clean molybdenum (110) surface, HfCl4 adsorbed on a full inhibitor layer of pyridine (bound by pyridine → C5H4N* + ½ H2; 4.6 per nm²), less one molecule per cell,, simulation cell cross-section 1.54 nm²
functional: transition-state theory on optB88-vdW//r2SCAN+rVV10
remark: not checked against measurements; the inhibitors move aside, over an unknown barrier; with estimated vibrations
molecular desorption activation energy from the local Arrhenius slope at 250 °C: 1.23 eV
log10 of the first-order rate constant for molecular desorption in s⁻¹ at 150 °C: 2.5
log10 of the first-order rate constant for molecular desorption in s⁻¹ at 250 °C: 5.3
log10 of the first-order rate constant for molecular desorption in s⁻¹ at 350 °C: 7.2

2H-MoTe2, As substitutional on Te
functional: DD-RSH-CAM
remark: may be too deep; this method missed its lab check
E(-/0) - E_VBM: 0.28 eV
E_CBM - E(-/0): 0.86 eV

monoclinic O2Zr, vacant O site, O site surrounded by 3 Zr atoms averaging 2.09 Å away, m_tot(q = +2) = 0 μB, m_tot(q = +1) = 1 μB
functional: HISS
remark: such barriers missed their lab check, and real ones can be far lower
Marcus barrier for conduction-band electron capture by the +2 charge state: 0.08 eV

first intermediate in the aqueous cleavage of the Si-N bond of SiF3-NHSiH3 (a cluster model of silicon nitride) by HF with H3PO4, 3 further explicit waters, etchant at 1 mol/L, its parts already together, associative path; at this point: adduct
functional: ωB97M-V/SMD//B3LYP-D4
Si-N WBO (bond to leaving group): 0.72
q_IAO(central Si): 2.01 e
IAO charge on the leaving N: -1.17 e